First-principles data

compound  space group  theory  result
Pt5Ba2P  I4mm, No. 107  DFT-r2SCAN  Ba 5p orbital occupancy per atom 6.0; band center ε_5p − EF of occupied Ba states -13.30 eV; Pt 5d orbital occupancy per atom 9.1; band center ε_5d − EF of occupied Pt states -3.02 eV; P 3p orbital occupancy per atom 3.7; band center ε_3p − EF of occupied P states -5.23 eV
NiPdAs  Pnma  DFT-r2SCAN  As 4p orbital occupancy per atom 3.6; band center ε_4p − EF of occupied As states -4.65 eV
TaTi2Sr3O9  P-3m1, No. 164  r2SCAN+U  Ti 3d orbital occupancy per atom 2.1; band center ε_3d − EF of occupied Ti states -5.44 eV; Ta 5d orbital occupancy per atom 2.5; band center ε_5d − EF of occupied Ta states -6.98 eV; O 2p orbital occupancy per atom 5.1; band center ε_2p − EF of occupied O states -5.50 eV
Mg3Ca4Sr2Ba3Si6O24  P3, No. 143  DFT-r2SCAN  Ba 5p orbital occupancy per atom 5.9; occupied Ba 5p band centre relative to the VBM -10.10 eV; Si 3p orbital occupancy per atom 0.9; occupied Si 3p band centre relative to the VBM -3.55 eV; O 2p orbital occupancy per atom 5.3; occupied O 2p band centre relative to the VBM -2.05 eV
Zr3NiS6  R-3, No. 148  DFT-r2SCAN  Ni 3d orbital occupancy per atom 8.7; band center ε_3d − EF of occupied Ni states -2.17 eV; Zr 4d orbital occupancy per atom 2.8; S 3p orbital occupancy per atom 4.6; band center ε_3p − EF of occupied S states -4.12 eV
C32H24N2O2  C2, No. 5  r2SCAN+rVV10  C 2p orbital occupancy per atom 2.8; occupied C 2p band centre relative to the VBM -4.74 eV; H 1s orbital occupancy per atom 0.7; occupied H 1s band centre relative to the VBM -5.69 eV; O 2p orbital occupancy per atom 4.5; occupied O 2p band centre relative to the VBM -3.83 eV
SnAuTlS3  P21/m, No. 11  r2SCAN+rVV10  Tl 6s orbital occupancy per atom 1.9; occupied Tl 6s band centre relative to the VBM -4.32 eV; Tl 6p orbital occupancy per atom 1.0; Au 5d orbital occupancy per atom 9.5; occupied Au 5d band centre relative to the VBM -3.49 eV; Sn 5s orbital occupancy per atom 1.2
Sc3IrGa2Al3  P-62m  DFT-r2SCAN  Ga 4p orbital occupancy per atom 2.7; band center ε_4p − EF of occupied Ga states -2.32 eV; Al 3p orbital occupancy per atom 2.3; band center ε_3p − EF of occupied Al states -3.36 eV
Bi2MnHf6  P-62m, No. 189  DFT-r2SCAN  Hf 5d orbital occupancy per atom 3.1; band center ε_5d − EF of occupied Hf states -1.93 eV; Mn 3d orbital occupancy per atom 5.7; band center ε_3d − EF of occupied Mn states -2.52 eV; Bi 6s orbital occupancy per atom 1.5; band center ε_6s − EF of occupied Bi states -12.13 eV
Ru5Zr2SiB2  P4/mbm, No. 127  DFT-r2SCAN  Zr 4d orbital occupancy per atom 2.8; band center ε_4d − EF of occupied Zr states -2.80 eV; Ru 4d orbital occupancy per atom 7.3; band center ε_4d − EF of occupied Ru states -2.70 eV; Si 3p orbital occupancy per atom 2.7; band center ε_3p − EF of occupied Si states -3.96 eV
Ba5GeO4Br6  C2/c, No. 15  r2SCAN+rVV10  Ba 5p orbital occupancy per atom 6.0; occupied Ba 5p band centre relative to the VBM -10.76 eV; Ge 4s orbital occupancy per atom 0.5; occupied Ge 4s band centre relative to the VBM -5.68 eV; Ge 4p orbital occupancy per atom 1.0; occupied Ge 4p band centre relative to the VBM -2.94 eV
C4H8AgNO2S  P212121  r2SCAN+rVV10  N 2p orbital occupancy per atom 4.0; occupied N 2p band centre relative to the VBM -5.90 eV; H 1s orbital occupancy per atom 0.6; occupied H 1s band centre relative to the VBM -6.26 eV; S 3p orbital occupancy per atom 3.9; occupied S 3p band centre relative to the VBM -3.30 eV
IrRhNi3  P-1, No. 2  DFT-r2SCAN  Ni 3d orbital occupancy per atom 8.7; band center ε_3d − EF of occupied Ni states -2.25 eV; Rh 4d orbital occupancy per atom 8.3; band center ε_4d − EF of occupied Rh states -3.18 eV; Ir 5d orbital occupancy per atom 8.0; band center ε_5d − EF of occupied Ir states -3.57 eV
Fe3CaGe2  P63/mmc, No. 194  DFT-r2SCAN  Fe 3d orbital occupancy per atom 6.8; band center ε_3d − EF of occupied Fe states -2.65 eV; Ge 4s orbital occupancy per atom 1.6; band center ε_4s − EF of occupied Ge states -9.10 eV; Ge 4p orbital occupancy per atom 3.5; band center ε_4p − EF of occupied Ge states -3.26 eV
PtNi2Ge  I4/mcm, No. 140  DFT-r2SCAN  Ge 4p orbital occupancy per atom 2.9; band center ε_4p − EF of occupied Ge states -5.18 eV
Ir4Sc7La3  C2/m, No. 12  DFT-r2SCAN  La 5d orbital occupancy per atom 2.4; band center ε_5d − EF of occupied La states -1.87 eV; La 4f orbital occupancy per atom 0.2; band center ε_4f − EF of occupied La states -1.64 eV; Sc 3d orbital occupancy per atom 1.8; band center ε_3d − EF of occupied Sc states -1.72 eV